First-principles data

Compound	System	Functional	Remark	Lowest zone-center optical phonon (22-atom cell, no LO-TO splitting) [cm-1]	Highest zone-center optical phonon (22-atom cell, no LO-TO splitting) [cm-1]
In-doped, O-deficient anatase TiO₂ (4 In_Ti + 2 V_O in 8 f.u.)	most stable of the configurations tested, unstressed C2/m structure	PBEsol	not checked against measurements; the anatase cell is partly reconstructed	56	933